First-principles data

| formula | system | theory | remark | Ea from the adsorbed reactant [eV] |
|---|---|---|---|---|
| reaction Ru(cyclo[C(CHCH3)CHCHCHCH])(dmpd)* → Ru(dmpd)* + cyclo[C(CHCH3)CHCHCHCH]* on Ru(10-11) | dmpd: 2,4-dimethylpentadienyl | rev-vdW-DF2 | this method missed its lab check; close to its periodic image, so may depend on the cell's size; the barrier may be too low, as DFT didn't follow the whole path; the saddle is mainly another motion than the bond's breaking | 0.37 |
| the reaction Mo(EtCp)* → Mo(cyclo[C(CHCH3)CHCHCHCH])* + H* on Mo(110) | - | RPBE//rev-vdW-DF2 | - | 0.36 |